PBE run on orthorhombic GaAl2PAs2 (Imm2) finished: cell volume per atom = 22.6 Å³/atom
LDA run on In2AlP2As (P3m1), Si substituting for As, 1 in 4 finished: substitution energy = 1.29 eV